| Crystal | Space group | Theory | Result |
|---|---|---|---|
| ScZr2Rh | I4/mmm | DFT-r2SCAN | average QTAIM charge of Sc 1.38 e; average QTAIM charge of Zr 0.24 e; average QTAIM charge of Rh -1.86 e |
| Ce-Au-Cd compound CeAu4Cd2 | I4/mmm, #139 | DFT-r2SCAN | average QTAIM charge of Ce 1.70 e; average QTAIM charge of Au -0.66 e; average QTAIM charge of Cd 0.48 e |
| WCrCo2 | P4/mmm | DFT-r2SCAN | average QTAIM charge of W 0.40 e; average QTAIM charge of Cr 0.60 e; average QTAIM charge of Co -0.50 e |
| barium lanthanum titanium oxide Ba2LaTi2O7 | I4/mmm, #139 | r²SCAN+U | average QTAIM charge of Ba 1.53 e; average QTAIM charge of La 2.16 e; average QTAIM charge of Ti 2.21 e; average QTAIM charge of O -1.38 e |
| Ni5Ga2Te4 | P-3m1 | r²SCAN+rVV10 | average QTAIM charge of Ni -0.14 e; average QTAIM charge of Ga 0.44 e; average QTAIM charge of Te -0.05 e |
| silver palladium fluoride AgPdF6 | P-1, #2 | DFT-r2SCAN | average QTAIM charge of Ag 1.36 e; average QTAIM charge of Pd 1.91 e; average QTAIM charge of F -0.55 e |
| Mg5Au6Ga | Immm | DFT-r2SCAN | average QTAIM charge of Mg 1.63 e; average QTAIM charge of Au -1.45 e; average QTAIM charge of Ga 0.54 e |
| NbV4Ni4P4 | I4/m | DFT-r2SCAN | average QTAIM charge of Nb 0.75 e; average QTAIM charge of V 1.08 e; average QTAIM charge of Ni -0.10 e; average QTAIM charge of P -1.16 e |
| Cs3GeF7 | P4/mbm, #127 | DFT-r2SCAN | average QTAIM charge of Cs 0.93 e; average QTAIM charge of Ge 2.79 e; average QTAIM charge of F -0.80 e |
| sodium chromium bromide Na2CrBr4 | C2/m, #12 | r²SCAN+U+rVV10 | average QTAIM charge of Na 0.87 e; average QTAIM charge of Cr 1.27 e; average QTAIM charge of Br -0.75 e |
| Tb-Au-Al compound TbAu3Al7 | R-3c, #167 | DFT-r2SCAN | average QTAIM charge of Tb 1.60 e; average QTAIM charge of Au -3.68 e; average QTAIM charge of Al 1.35 e |
| TlIrO3 | R-3 | r²SCAN+rVV10 | average QTAIM charge of Tl 0.85 e; average QTAIM charge of Ir 1.96 e; average QTAIM charge of O -0.94 e |